DFT results

According to r2SCAN, Mo replacing Ga (MoGa) in monoclinic gallia (Ga site surrounded by 6 O atoms averaging 2.00 Å away, m_tot(q = +3) = 0 μB, m_tot(q = +2) = 1 μB, q = +3 not in its ground-state configuration) has a total mass-weighted distortion ΔQ (+3/+2) of 2.15 amu^½ Å and a max. atomic displacement, +3/+2 of 0.11 angstrom. According to r2SCAN, Hf on Si's site next to interstitial F in α-quartz SiO2 (P3221) (net spin 0 μB at charge +1 and 1 μB at charge 0, in a metastable form at charge +1) (remark: the same atoms are lower as another defect; one charge would lose its carrier to a band) has a total mass-weighted distortion ΔQ (+1/0) of 5.92 amu^½ Å and a max. atomic displacement, +1/0 of 0.89 angstrom. At the HISS level, the C–S complex (CSi–SSi) in silicon (total magnetic moment 1 μB for q = +1 and 0 μB for q = 0) shows a total mass-weighted distortion ΔQ (+1/0) of 0.93 amu^½ Å and a max. atomic displacement, +1/0 of 0.07 angstrom. At the HSE06 level, an As vacancy near the Al2O3/In-terminated InAs(001) interface (8.2 Å into the InAs from interface 2, the lower cation-terminated (001) face of InAs against Al2O3, at a site bonded to 4 In) (remark: one site in one model; one charge is only metastable; this method missed its lab check; includes rebonding) shows a mass-weighted distortion ΔQ (+1/-1) of 19.2 amu^½ Å. According to HISS, Zn replacing Hf (ZnHf) in ordered Hf0.5Zr0.5O2 (Pc) (total magnetic moment 0 μB for q = 0 and 1 μB for q = -1) (remark: one charge is never the lowest (negative U)) has a total mass-weighted distortion ΔQ (0/-1) of 6.23 amu^½ Å and a max. atomic displacement, 0/-1 of 1.07 angstrom. At the r2SCAN level, Cr replacing Sn (CrSn) in rutile stannic oxide (P4_2/mnm) (total magnetic moment 1 μB for q = +1 and 2 μB for q = 0) (remark: the spin is unsure) shows a total mass-weighted distortion ΔQ (+1/0) of 1.13 amu^½ Å and a max. atomic displacement, +1/0 of 0.06 angstrom. At the HSE06 level, O-vacancy defect near the interface between SiO2 and Si(110) (z = 3.4 Å into a-SiO2 (z = 0 at interface 2), bonding neighbors: 2 Si) (remark: one site in one model; one charge is only metastable; the carrier is trapped on other atoms nearby; its rebonding leaves an atom further out short of a bond; this method missed its lab check; includes rebonding) shows a mass-weighted distortion ΔQ (+1/0) of 14.6 amu^½ Å. According to HSE06, interstitial H defect near the a-Al2O3/β-Ga2O3 interface with (-201) orientation (depth of 4.2 Å in amorphous Al2O3 from interface 2, 1 O neighbor(s) in charge state +1, 2 Al neighbor(s) in charge state -1) (remark: one site in one model; one charge is only metastable; its depth differs with its charge; this method missed its lab check; includes rebonding) has a mass-weighted distortion ΔQ (+1/-1) of 7.0 amu^½ Å. According to r2SCAN, the Si–F complex (Si_C–F_i) in 4H-silicon carbide (at the h site of C, total magnetic moment 1 μ_B for q = 0 and 0 μ_B for q = -1) (remark: one charge is never the lowest (negative U)) has a total mass-weighted distortion ΔQ (0/-1) of 1.44 amu^½ Å and a max. atomic displacement, 0/-1 of 0.21 angstrom. At the DD-r²SCAN level, the Al–Si complex (AlSi–SiN) in beta-silicon nitride (3-coordinate N site, mean N–Si bond length 1.73 Å, spin-only moments 0 μB (charge +2) and 1 μB (charge +1)) (remark: it has rearranged away from the named sites; one charge is never the lowest (negative U)) shows a total mass-weighted distortion ΔQ (+2/+1) of 4.47 amu^½ Å and a max. atomic displacement, +2/+1 of 0.55 angstrom. At the DD-r²SCAN level, Cl replacing N (ClN) in aluminum nitride (total magnetic moment 0 μB for q = 0 and 1 μB for q = -1) shows a total mass-weighted distortion ΔQ (0/-1) of 1.45 amu^½ Å and a max. atomic displacement, 0/-1 of 0.15 angstrom. At the HSE06 level, N replacing O (NO) in hexagonal lanthanum(III) oxide (M_tot = 0 μ_B at q = +1, M_tot = 1 μ_B at q = 0, metastable state at q = 0) (remark: one charge is never the lowest (negative U)) shows a total mass-weighted distortion ΔQ (+1/0) of 4.29 amu^½ Å and a max. atomic displacement, +1/0 of 0.36 angstrom. According to DD-r²SCAN, an As-site vacancy (VAs) in aluminum arsenide (total magnetic moment 0 μB for q = +3 and 1 μB for q = +2) (remark: one charge is never the lowest (negative U)) has a total mass-weighted distortion ΔQ (+3/+2) of 3.48 amu^½ Å and a max. atomic displacement, +3/+2 of 0.31 angstrom. At the HSE06 level, the W–H complex (W_Hf–H_i) in monoclinic hafnium dioxide (P2_1/c) (M_tot = 2 μ_B at q = -1, M_tot = 1 μ_B at q = -2, metastable state at q = -2) shows a total mass-weighted distortion ΔQ (-1/-2) of 3.58 amu^½ Å and a max. atomic displacement, -1/-2 of 0.32 angstrom. According to r2SCAN, the Ca–Mn complex (CaGa–MnGa) in gallium(III) nitride (total magnetic moment 4 μB for q = -1 and 5 μB for q = -2) (remark: the pair isn't bound at some charges) has a total mass-weighted distortion ΔQ (-1/-2) of 1.49 amu^½ Å and a max. atomic displacement, -1/-2 of 0.19 angstrom. At the r2SCAN level, B replacing Ge (BGe) in quartz-type germanium oxide (M_tot = 2 μ_B at q = +1, M_tot = 1 μ_B at q = 0, metastable state at q = +1) (remark: the same atoms are lower as another defect; one charge would lose its carrier to a band; depends on the cell's size) shows a total mass-weighted distortion ΔQ (+1/0) of 1.12 amu^½ Å and a max. atomic displacement, +1/0 of 0.06 angstrom.